DFT results

Formula & Symmetry & System & Theory & Result \\
\hline
LiPd$_{2}$Sb & Fm$\bar{3}$m & - & DFT-r2SCAN & density of states within about 0.2 eV of the Fermi level 0.384 states/eV per atom; mean Fermi velocity 8.526 10⁵ m/s; shear modulus (Hill average) 30.42 GPa; Young's modulus (Hill average) 83.78 GPa; elastic constant C11 129.2 GPa; elastic constant C12 105.5 GPa \\
CoNiCu & P3m1 & (10$\bar{1}$0) plane strained biaxially by +1.5%, remaining dimensions unchanged & DFT (LDA) & density of states within about 0.2 eV of the Fermi level 1.074 states/eV per atom; mean Fermi velocity 2.932 10⁵ m/s; spin polarisation near the Fermi level -64.86 %; largest spin moment on one atom 1.471 μB; energy relative to the unstrained cell 7.373 meV/atom; mean in-plane stress, positive in tension 7.373 GPa \\